Calculations on wurtzite CdTe with r2SCAN shifted to the HSE06 gap+SOC yield a refractive index at 589 nm (across c) of 2.97 and a refractive index at 589 nm (along c) of 3.00. Measurements on CdTe (F-43m) find a refractive index of 2.74 (single crystal, average index). Measurements on CdTe (zincblende, F-43m) find a refractive index of 2.6 (infrared).

With r²SCAN, we obtain for K2SnP2O7 [P2_1/c] a field gradient Vzz (Sn) of -24.0 ×10²¹ V/m² and a field gradient's asymmetry (Sn) of 0.02.

Calculations on NbVPt2 [P4/mmm] with r²SCAN yield a colour CIELAB (L*) of 83, a colour CIELAB (a*) of 0.00, a colour CIELAB (b*) of 7 and a colour CIELAB (C*) of 7.

Calculations on the 151Eu Mössbauer spectrum of LiSmEu2O4 [Pnma] with r²SCAN yield a mean isomer shift against EuF3 of -10.7 mm/s.